[r2SCAN] Fe3Ir5 [Cmmm]: shear modulus = 140 GPa, Young's modulus = 359 GPa
[r2SCAN] Ti6CN2 [P42/mnm, no. 136]: shear modulus = 131 GPa, Young's modulus = 324 GPa
[r2SCAN] Li2SiO3 [Cmc21, no. 36]: shear modulus = 55 GPa, Young's modulus = 135 GPa
[r2SCAN+U] CaV4O6 [P21/m, no. 11]: shear modulus = 85 GPa, Young's modulus = 220 GPa
[r2SCAN+U] Nb3MoO6 [P1]: shear modulus = 85 GPa, Young's modulus = 226 GPa
[r2SCAN] Ti3SnO8 [P2, no. 3]: shear modulus = 92 GPa, Young's modulus = 242 GPa
[r2SCAN+U] YCu3Cr4O12 [Im-3, no. 204]: shear modulus = 114 GPa, Young's modulus = 295 GPa
[r2SCAN] Dy3Ni2Ge3 [Cmcm]: shear modulus = 66.9 GPa, Young's modulus = 165 GPa